First-principles data

## fragmentation of gaseous CH2FCF2 into CF2 and CH2F⁻ upon electron capture, parent molecule: 1,1,2-trifluoroethyl radical
r2SCAN-D4//ωB97X-D3(BJ) results
remark: not checked against measurements
reaction threshold energy from thermochemistry at 0 K: 2.57 eV